First-principles data

MoVS$_4$ [P-6m2] / LDA / density of states within about 0.2 eV of the Fermi energy 0.510 states/eV per atom / largest atomic spin magnetic moment 0.001 μ_B